Simulation summary

According to HSE06, the (110) TiVCrMn surface [P4mm, tetragonal] (10.2 Å thick layer) (remark: doubtful: it includes the strain energy of another functional's geometry) has a surface energy γ of 3.04 J m-2.
According to r2SCAN+D3(BJ), KLi2F3 [I4/mmm, tetragonal] has a m_h* (harmonic average over directions) of 2.095 m_e.
According to PET-OMat-S (machine-learned potential), Fe substituting for Co in Co2Pd9Au [P4/mmm] (1 in 8) has a substitution energy of -0.61 eV.
At the PBEsol level, the (0001) surface of C40 NbSi2 [P6222] (8.8 Å film) shows a surface energy γ of 2.50 J m-2.
According to HISS, K6Na6Pt6SbTe11 [Cm] has a theoretical maximum gap around the Fermi energy of 0.947 eV, a theoretical occupied-unoccupied gap of 0.947 eV and a max. atomic spin moment m_s of 0.288 μ_B.
According to r2SCAN+SOC, Cd3HgSe4 [Pmn21] (remark: doubtful: it includes the strain energy of another functional's geometry) has an E_form of -0.64 eV per atom.
At the WC level, a neutral Sc vacancy in ScMn2Al5 [I4/mmm] (32-atom cell) shows a DOS within ~0.4 eV of E_F of 0.553 states/eV per atom, a spin polarization around the Fermi energy of -16.89 %, a net spin magnetisation per cell of 19.69 μ_B and a max. atomic spin moment m_s of 2.513 μ_B.
According to r2SCAN, Ir-site Ca (site 1 of 2) in FeIr3 [P4/mmm, tetragonal] (sublattice concentration 1/24) has a substitution energy of 1.39 eV.
At the r2SCAN+rVV10 level, Ag-site Pt (4-fold site) in Ag2SiS3 [P21/c, monoclinic] (sublattice concentration 1/8) shows a net spin magnetisation per cell of 1 μ_B and a max. atomic spin moment m_s of 0.359 μ_B.
According to r2SCAN, the (110) CrPd4 surface [I4/m, tetragonal] (12.9 Å thick layer) (remark: not the ground state) has a surface energy γ of 1.83 J m-2.
At the PET-OMat-S (machine-learned potential) level, In-site Cd in LaScIn [P4/nmm, tetragonal] (sublattice concentration 1/8) shows a substitution energy of 0.66 eV.
According to PBEsol, the (110) Mg4RhNi surface [P4/mmm, tetragonal] (8.8 Å thick layer) (remark: doubtful) has a DOS within ~0.2 eV of E_F of 0.500 states/eV per atom.
According to HSE06, CsLaCdTe3 [Cmcm, orthorhombic] has a theoretical maximum gap around the Fermi energy of 2.500 eV and a theoretical occupied-unoccupied gap of 2.500 eV.
At the PBEsol level, a neutral P interstitial in stillwellite-type PbBPO5 (calculated in a cell of 24 atoms) shows a net spin magnetisation per cell of 1 μ_B and a max. atomic spin moment m_s of 0.135 μ_B.
At the PBEsol level, the (010) BaSnS3 surface [Pnma, orthorhombic] (7.9 Å thick layer) shows a surface energy γ of 0.47 J m-2.
At the HSE06 level, neutral O at an interstitial site in Nb4NiP [P4/mcc, tetragonal] (calculated in a cell of 24 atoms) shows a DOS within ~0.4 eV of E_F of 0.553 states/eV per atom.
According to rMS-RPBEl, the (10-10) Hf6PtTe2 surface [P-62m, hexagonal] (6.6 Å thick layer) has an E_vac − E_F of 3.71 eV.
According to BEEF-vdW, ZrNbIr10 [C2/m] has an E_form of -0.41 eV per atom.
According to HSE06, cubic BaSnO3 [Pm-3m] has a R(589 nm) of 11.49 %, a real part of the complex refractive index at 589 nm of 2.026, an imaginary part of the refractive index at 589 nm of 0.000, a real part of the complex refractive index at 193 nm of 2.296 and an imaginary part of the refractive index at 193 nm of 0.181. Experiment gives BaSnO3 (Pm-3m) a refractive index of 2.35 (cubic perovskite, single crystal, at 355 nm).
According to vdW-DF3-opt2, the (10-10) Sc2Pt3Sn surface [P-3m1, trigonal] (11.9 Å thick layer) has a DOS within ~0.2 eV of E_F of 0.499 states/eV per atom.
According to mTASK, SrTiO3 [Imma, orthorhombic] has a theoretical maximum gap around the Fermi energy of 2.959 eV and a theoretical occupied-unoccupied gap of 2.959 eV. Measurements on SrTiO3 (Pm-3m) find a band gap of 3.2 eV (298 K).
At the vdW-DF-C09 level, Ca substituting for Ta (site 1 of 2) in 4Hb-TaS2 [P63/mmc] (1 in 12) shows a DOS within ~0.4 eV of E_F of 0.481 states/eV per atom.
According to MEAM (force field), the (110) B19 MoPt surface (8.1 Å thick layer) has a surface energy γ of 2.67 J m-2.
According to HSE06, As substituting for Bi in RbNa2Bi [Pmmn] (25% As) has a theoretical maximum gap around the Fermi energy of 0.283 eV and a theoretical occupied-unoccupied gap of 0.283 eV.